Calculated properties

bare In0.5Ga0.5As(110), Mo atom (bonded to 2 O and 2 Cl, and to As of the surface) of intact adsorbed MoO2Cl2, coverage 0.69 per nm² by r2SCAN on r2SCAN+rVV10 geometries (remark: the alloy is an ordered stand-in; less sure, as electrons probably drifted into a level that the hole pulls down) -> Bader charge of Mo (with the core hole, counting its charge) 1.87 e, adsorbate's gain of Bader electrons with the core hole (which overstates the charge transfer) 0.84
the reaction Ru(Me-amd)2(CO)2* → Ru(Me-amd)(CO)2* + Me-amd* on Ru(10-15) precovered with 23.6 B per nm², 1.69 nm² cell, Me-amd: N,N'-dimethylacetamidinate by r2SCAN+rVV10//rev-vdW-DF2 (remark: the same calculation in rev-vdW-DF2 missed its lab check on clean surfaces' barriers; the search may have missed a lower arrangement of the layer; the barrier may be too low, as DFT didn't follow the whole path) -> activation barrier from the adsorbed reactant 1.39 eV, reverse activation barrier from the separately adsorbed products 5.82 eV, energy of the transition state relative to the gas-phase reactant -2.24 eV
bare Ge(100) p(2×2) surface with tilted dimers, surface Ge atom (bonded to 3 Ge, and to N of the adsorbate; 0.7 Å below the adsorbate-free surface's top heavy atom) beside intact adsorbed NH3, coverage 0.78 per nm² by r2SCAN on r2SCAN+rVV10 geometries -> Bader charge of Ge (ground state) 0.24 e, Bader charge of Ge (with the core hole, counting its charge) 0.05 e
interstitial H near the interface of Al2O3 on Si(001), 3.7 Å into the Si from interface 1, the upper (001) face of Si against Al2O3, bonded to 2 Si at charge +1, bonded to 1 Si at charge -1, Fermi level at the VBM of Si, against H2 molecules by HISS (remark: one site in one model; not checked against measurements) -> formation energy (charge 0) 1.54 eV, formation energy (charge -1) 2.66 eV
tetragonal TiAl (P4/mmm), freestanding 1.85-nm-thick (111)-oriented thin film, indices of the four-atom cell, 8 atomic layers, 300 K, current along [1-10], by projection on atomic spheres by DFT (r2SCAN) (remark: a lower magnetic state may have been missed; magnetic here, unlike the bulk, perhaps spuriously; functionals differ widely on its moments) -> share of the ballistic conductance (layer 1 from the top, Al/Ti) 10.6 %, share of the ballistic conductance (layer 2 from the top, Al/Ti) 14.7 %, share of the ballistic conductance (layer 3 from the top, Al/Ti) 10.4 %, share of the ballistic conductance (layer 4 from the top, Al/Ti) 14.3 %
α-cristobalite SiO<sub>2</sub>(101) with a single-silanol density of 4.9 nm⁻², reaction Ga-O-H* + ZrCl4 → Ga-O-ZrCl3* + HCl (next cycle's ligand exchange; following O-H* + GaMe3 → O-GaMe2* + CH4 and then O-GaMe2* + H2O → O-GaMe(OH)* + CH4 and then O-GaMe(OH)* + H2O → O-Ga(OH)2* + CH4; the grafted Ga is bonded to one O and one OH of the surface), 1.63 nm² cell by transition-state theory on HSE06-D3(BJ)//r2SCAN+rVV10 (remark: r2SCAN+rVV10 missed its lab check on barriers; the products lie above the transition state; the starting surface has a lower form) -> log10 of the rate constant of crossing the barrier in s⁻¹ (from the adsorbed state, 100 °C) 0.3, log10 of the rate constant of crossing the barrier in s⁻¹ (from the adsorbed state, 200 °C) 3.0, log10 of the rate constant of crossing the barrier in s⁻¹ (from the adsorbed state, 300 °C) 4.8, log10 of the rate constant of crossing the barrier in s⁻¹ (from the adsorbed state, 400 °C) 6.1
Si<sub>2</sub>H<sub>6</sub> on δ-Ni<sub>2</sub>Si(100) in the b < a < c setting, Ni-terminated, precovered with Cl (5.7 nm⁻²), 1.05 nm² cell by RPBE//rev-vdW-DF2 (remark: the same calculation in rev-vdW-DF2 missed its lab check on clean surfaces; the layer rearranges into a higher form than its reference, and a lower one may exist; it may split as it lands) -> adsorption energy (negative if bound) -0.49 eV, change in adsorption energy from the clean surface (positive if weaker) 1.57 eV
baddeleyite-type HfO<sub>2</sub>, La<sub>Hf</sub>–Lu<sub>Hf</sub> complex, charge -1, spin 1/2, about C1 symmetry, nucleus: Hf with 7 O at 2.01 to 2.32 Å, 2.07 Å from the atom with the most spin by DD-PBE0 on HSE06 geometries (remark: this charge is never the stable one; the isotropic part lacks core polarization) -> isotropic ¹⁷⁷Hf hyperfine coupling a -23.9 MHz, axial ¹⁷⁷Hf hyperfine coupling b (A∥ = a + 2b) -1.00 MHz
the reactant complex of the gas-phase protolysis GeCl(OH)3 + H2O → Ge(OH)4 + HCl, singlet by ωB97X-D3(BJ) -> Ge-Cl distance (bond that the reaction breaks) 2.12 Å, Ge-Cl Mayer bond order (bond that the reaction breaks) 1.07, H-O distance (bond that the reaction breaks) 0.97 Å, H-O Mayer bond order (bond that the reaction breaks) 0.97, Ge-O distance (bond that the reaction forms) 3.43 Å, Ge-O Mayer bond order (bond that the reaction forms) 0.04
6-atom niobium cluster adsorbed on θ-TaN(0001) whose next N sites are all filled by NH, unreacted with the surface by DFT (PBEsol) (remark: the same calculation in r2SCAN+rVV10 missed its lab check; a larger cell may hold a lower, longer shape; rests on an intact structure that is metastable against reacting with the surface; an idealized termination) -> energy of the heaped or upright form less the flat-lying form -8.25 eV
Si<sub>0.5</sub>Ge<sub>0.5</sub>(100)-p(2×2) (clean, asymmetric-dimer model), O atom (in OH; bonded to H, and to Si of the surface) of reacted H2O2 (split into OH (on Ge and Si) and OH (on Si)), coverage 0.82 per nm² by PBEsol ΔSCF on r2SCAN+rVV10 geometries (remark: not checked against measurements; one random arrangement of the alloy; other products may be lower) -> core-level O 1s binding-energy shift (relative to O bonded to H and O in gaseous H2O2) -3.91 eV
beta-Si<sub>3</sub>N<sub>4</sub>, C<sub>Si</sub>–V<sub>N</sub> complex, on the N site with 3 Si neighbours at a mean 1.74 Å, net spin 0 μB at charge -1 and 1 μB at charge -2, in a metastable form at charge -1 by hybrid DFT (HSE06) (remark: such values missed their lab check) -> relaxation energy (charge -1, from the geometry of charge -2) 0.86 eV, Huang Rhys factor (charge -1, from the geometry of charge -2) 10, effective phonon energy (charge -1, along the -1/-2 configuration coordinate) 74 meV, relaxation energy (charge -2, from the geometry of charge -1) 0.86 eV, Huang Rhys factor (charge -2, from the geometry of charge -1) 10, effective phonon energy (charge -2, along the -1/-2 configuration coordinate) 75 meV
aqueous cleavage of the Si-O bond of Si(OSiH3)2(O⁻)-OSiH3 (a cluster model of SiO2 in an alkali) by water (helped by H3PO4), 3 further explicit waters, etchant at 1 mol/L, associative path by ωB97M-V/SMD//B3LYP-D4 (remark: this method missed its lab check) -> Gibbs energy of the product complex relative to the separated reactants (25 °C) -34.8 kJ/mol
hafnon (HfSiO<sub>4</sub>), F<sub>O</sub>–N<sub>O</sub> complex, charge -1, spin 1/2, about Cs symmetry, nucleus: Hf with 1 N at 2.08 Å, 6 O at 2.11 to 2.32 Å and 1 F at 2.29 Å, 3.37 Å from the atom with the most spin by hybrid DFT (HSE06) (remark: this charge is never the stable one; the isotropic part lacks core polarization) -> isotropic ¹⁷⁷Hf hyperfine coupling a 31.2 MHz, axial ¹⁷⁷Hf hyperfine coupling b (A∥ = a + 2b) 1.59 MHz
AlH(N(CH3)2)2 adsorbed on Al/Cu-terminated θ-CuAl2(101) by RPBE//rev-vdW-DF2 (remark: the same calculation in rev-vdW-DF2 missed its lab check on binding energies) -> harmonic free energy of adsorption at 10 Pa (200 °C) 0.68 eV, harmonic free energy of adsorption at 10 Pa (300 °C) 0.99 eV, harmonic free energy of adsorption at 10 Pa (400 °C) 1.30 eV
shorted FeCAP made of (001)-oriented Pca21 Hf<sub>0.5</sub>Zr<sub>0.5</sub>O<sub>2</sub> and (111)-oriented, titanium-terminated TiN electrodes, 8 cation planes thick, ordered alloy, rock-salt TiN strained to fit the film, abrupt single-domain model, polarization counted from cubic fluorite, with Pt in place of the metal of the electrode's first plane at its top interface by TASK on r2SCAN+rVV10 geometries (remark: not checked against measurements; an electrode reconstructed; such voltages were far off in lab checks, mostly with the wrong sign) -> built-in voltage (top electron barrier minus bottom, at zero displacement field) 2.17 V
4H-SiC, Ru<sub>i</sub>, net spin 0 μB at charge +2 and 1 μB at charge +1 by hybrid DFT (HSE06) (remark: such energies were too low in their lab check) -> vertical emission energy if radiative (electron capture at charge +2) 0.76 eV, vertical photoionization energy (electron release from charge +1) 1.46 eV, vertical emission energy if radiative (hole capture at charge +1) 1.68 eV, vertical photoionization energy (hole release from charge +2) 2.38 eV
Zn at the Σ3 (112)[1-10] symmetric tilt grain boundary (coherent twin) in bcc W, substituting for W, 2.71 solute atoms per nm² by PBEsol+SOC + Landauer transport (remark: the same calculation in r2SCAN missed its lab check on pure metals' clean boundaries; the functionals differ widely on the added resistance; may not be converged) -> specific resistance added to the clean boundary's 0.34 fΩ m², specific resistance 1.53 fΩ m², mean electron reflection probability 54.4 %, Landauer conductance per area 0.3561 ×10¹⁵ S/m²
amorphous gallium zinc oxide with an atomic Ga:Zn ratio of 1:2, Zn atom (bonded to 4 O at 1.95 to 2.04 Å), defect-free, quenched sample 4 by HSE06 on r2SCAN geometries (remark: such values missed their lab check; a learned potential made the glass) -> quadrupole coupling C_Q of ⁶⁷Zn -16.6 MHz
a-InGaZnO (In:Ga:Zn = 2:3:1), metal atom (of those within 4 Å) whose 1s level changes most at an O vacancy (charge +2) by HSE06 ΔSCF on r2SCAN geometries (remark: not checked against measurements; a learned potential made the glass; without the cell's charged background, about 0.2 eV higher per unit of positive charge; some sites include a lasting rearrangement of the glass) -> core-level Ga 2p binding-energy shift (relative to its element's mean in the defect-free film, mean over 18 sites where that is Ga) 0.40 eV, core-level Ga 2p binding-energy shift (relative to its element's mean in the defect-free film, lowest of 18 sites where that is Ga) -0.44 eV, core-level Ga 2p binding-energy shift (relative to its element's mean in the defect-free film, highest of 18 sites where that is Ga) 1.19 eV, core-level In 3d binding-energy shift (relative to its element's mean in the defect-free film, mean over 14 sites where that is In) 0.56 eV, core-level In 3d binding-energy shift (relative to its element's mean in the defect-free film, lowest of 14 sites where that is In) -0.26 eV, core-level In 3d binding-energy shift (relative to its element's mean in the defect-free film, highest of 14 sites where that is In) 1.18 eV
amorphous indium gallium oxide with an atomic In:Ga ratio of 1:1, O atom (bonded to 2 In and 1 Ga at 1.93 to 2.17 Å), defect-free, quenched sample 7 by HSE06 on r2SCAN geometries (remark: such values missed their lab check; a learned potential made the glass) -> quadrupole coupling C_Q of ¹⁷O 6.24 MHz
Si–Si oxidation reaction between the HO<sub>2</sub>⁻ anion and the SiF<sub>3</sub>–SiH<sub>2</sub>F molecular cluster model of silicon in water, 3 further explicit waters, etchant at 1 mol/L, multistep oxidation by DLPNO-CCSD(T)/CBS//B3LYP-D4 plus ωB97M-V/SMD solvation (remark: this method missed its lab check) -> Gibbs energy of the reactant complex relative to the separated reactants (25 °C) 20.5 kJ/mol, Gibbs energy of the first transition state relative to the separated reactants (Si-O forms and 2 H transfers, 25 °C) 23.3 kJ/mol, Gibbs energy of the first intermediate relative to the separated reactants (adduct, 25 °C) -73.9 kJ/mol, Gibbs energy of the second transition state relative to the separated reactants (Si-O forms, Si-O breaks and H transfer, 25 °C) -21.3 kJ/mol, Gibbs energy of the second intermediate relative to the separated reactants (with the bond whole, 25 °C) -61.4 kJ/mol, Gibbs energy of the third transition state relative to the separated reactants (Si-O forms, Si-Si breaks, O-O breaks and H transfer, 25 °C) -46.4 kJ/mol
amorphous In-Zn oxide (In:Zn = 2:1), O atom (neighbours In at 2.04 Å (which has 5 O), In at 2.10 Å (5 O), In at 2.10 Å (5 O); 3.03 Å from the defect) at an O vacancy (charge +2; the missing O was bonded to 4 In and 1 Zn; nearest metals Zn at 2.3 Å, In at 2.4 Å, In at 2.4 Å, In at 2.5 Å and In at 2.8 Å) by LAK on r2SCAN geometries (remark: such values missed their lab check; a learned potential made the glass; includes a lasting rearrangement of the glass) -> quadrupole coupling C_Q of ¹⁷O 3.58 MHz, field-gradient asymmetry η 0.25
β-Ga<sub>2</sub>O<sub>3</sub> (C2/m), Al<sub>Ga</sub>–Li<sub>Ga</sub> complex, charge -1, spin 1/2, on the Ga site with 4 O at a mean 1.84 Å and the Ga site with 6 O at a mean 2.00 Å, about C1 symmetry, nucleus: Al with 6 O at 1.78 to 2.05 Å, part of the defect, 4.31 Å from the atom with the most spin by r2SCAN on HSE06 geometries -> quadrupole coupling eQVzz/h of ²⁷Al -7.43 MHz, net spin on the atom (in its Voronoi cell) 0.000 electrons
amorphous gallium zinc oxide with an atomic Ga:Zn ratio of 5:1, Ga atom (bonded to 4 O at 1.81 to 1.90 Å) (the lower in coupling of 2 such), defect-free, quenched sample 7 by HSE06 on r2SCAN geometries (remark: such values missed their lab check; a learned potential made the glass) -> quadrupole coupling C_Q of ⁷¹Ga -17.7 MHz
amorphous In-Ga-Zn oxide (In:Ga:Zn = 5:1:6), 36 Zn atoms, defect-free, quenched sample 6 by HSE06 on r2SCAN geometries (remark: such values missed their lab check; a learned potential made the glass) -> mean size of the quadrupole coupling C_Q of ⁶⁷Zn (over all) 21.5 MHz, mean size of the quadrupole coupling C_Q of ⁶⁷Zn (over the 31 bonded to 4 O) 22.1 MHz, mean size of the quadrupole coupling C_Q of ⁶⁷Zn (over the 5 bonded to 5 O) 17.8 MHz
OH-terminated Si(111) (one OH per surface Si atom), band of the O-H stretch of weakly hydrogen-bonded OH bonded to Si (mixed with the O-H stretch of OH bonded to Si; one mode per cell) at the reacting site after the step O-H* + SiMe3(NMe2) → O-SiMe3* + HNMe2, 1.2 nm² cell by r2SCAN+rVV10 (remark: an idealized termination; the product may have lower forms) -> mean length of the stretching bonds 0.964 Å, Cartesian force constant between the bond's two atoms (along the bond) 48.5 eV/Å², share of the named motion in the band 62 %, hydrogen-bond length from H to C 2.53 Å
Zn segregant at the Ta-terminated Mo(110)/WC-type TaN(0001) coincidence interface, one solute atom per 1.05 nm², matched at 15:14 surface cells, rotated by 0.4°, TaN strained by 1.4% and -0.7% by DFT (PBEsol) (remark: the same calculation in r2SCAN missed its lab check; an idealized interface, with no sites tried inside the TaN) -> Rice-Wang change in the work of separation per solute atom (negative if embrittling) (solute on the TaN fracture surface) -0.70 eV
MFM capacitor at 0 V (ferroelectric: tetragonal P4mm BaTiO<sub>3</sub> (001), both electrodes: Pt (001)), 17 cation planes thick, ending in BaO, fcc Pt strained to fit the film, abrupt single-domain model, with Pb in place of all the outermost cations at its top interface, polarized toward the top interface by TASK on r2SCAN+rVV10 geometries (remark: not checked against measurements) -> out-of-plane electric field in the film (negative if it opposes the polarization) -0.1 MV/cm
Br substituting for one Si atom at a depth of 0.5 Å in Si/Ti-terminated C54-TiSi<sub>2</sub>(131), axes a < b < c, Br relaxes off the site by BEEF-vdW on rescaled rev-vdW-DF2 geometries (remark: the same calculation in rev-vdW-DF2 missed its lab check on pure metals; metastable, as the impurity lies lower away from the site) -> substitution energy (Br taken from gaseous HBr minus ½ H2, Si returned to solid Si) 0.16 eV, segregation energy (from the like site 4.6 Å deep, negative if this site is favored) -1.99 eV
orthorhombic Si<sub>2</sub>CN<sub>4</sub> (Aea2), Ag<sub>C</sub> by hybrid DFT (HSE06) (remark: this charge state isn't settled) -> distance from the Ag atom to its nearest neighbour, N (charge +2) 2.15 Å, displacement of the Ag atom from the lattice site (charge +2) 1.61 Å
wurtzite AlN (P6<sub>3</sub>mc), Zr<sub>Al</sub>–V<sub>Al</sub> complex, charge +1, spin 3/2, about Cs symmetry, nucleus: Al with 4 N at 1.85 to 1.89 Å, 3.83 Å from the atom with the most spin, mean of 2 alike by DD-PBE0 on HSE06 geometries (remark: the ground state is unsure) -> quadrupole coupling eQVzz/h of ²⁷Al -6.07 MHz, net spin on the atom (in its Voronoi cell) 0.000 electrons